isolated Ge adatom on Cu(110) by transition-state theory on r2SCAN+rVV10 (remark: this method missed its lab check on barriers) => k_hop,2 per path, second-easiest direction (T = 25 °C) 3e-12 s⁻¹, k_hop,2 per path, second-easiest direction (T = 100 °C) 2e-07 s⁻¹, k_hop,2 per path, second-easiest direction (T = 250 °C) 0.061 s⁻¹, k_hop,2 per path, second-easiest direction (T = 400 °C) 67 s⁻¹
the aqueous oxidation of the Ge-Si bond of Ge(SiH3)3-SiH3 (a cluster model of SiGe) by H2O2 with NH3, 3 further explicit waters, etchant at 1 mol/L, its parts already together, multistep oxidation by ωB97M-V/C-PCM//B3LYP-D4 (remark: this method missed its lab check; ωB97M-V's barriers for Ge and SiGe are far above those from measured etch rates) => free energy of activation ΔG_act (25 °C, max. rise from reactants or any prior minimum) 70.2 kJ/mol, log10 of the per-bond transition state theory rate in s⁻¹ at 25 °C with 1 M preformed etchant complex 0.5
amorphous ternary oxide containing indium and zinc in a mole ratio of 5 to 1, O atom (neighbours Zn at 1.98 Å (which has 5 O), Zn at 2.02 Å (4 O), In at 2.11 Å (6 O), In at 2.40 Å (6 O)), melt-quench model no. 7, without defects, 1 eV smearing, energy calibration from the experimental ZnO peak position by r2SCAN with half a core hole (remark: not checked against measurements; a learned potential made the glass) => O K-edge absorption cross section at the 1st of 4 peaks 1.04 Mb, O K-edge XAS peak cross-section (peak 2 of 4) 0.98 Mb, peak absorption cross section σ_peak at the oxygen K edge (3rd peak out of 4) 0.93 Mb, absolute height of the 4th of 4 oxygen K-edge XAS peaks 0.48 Mb
4H-silicon carbide, interstitial Mo (Mo(i)), 4H polytype, charge +3, spin 3/2, about C3v symmetry, nucleus: C with 4 Si at 1.84 to 1.90 Å, 3.97 Å from the atom with the most spin, mean of 3 alike by PBEsol on HSE06 geometries (remark: the ground state is unsure) => A_iso(¹³C) 4.66 MHz, axial component b of the carbon-13 hyperfine tensor (A∥ = a + 2b) 0.94 MHz, Voronoi spin population of the atom 0.024 electrons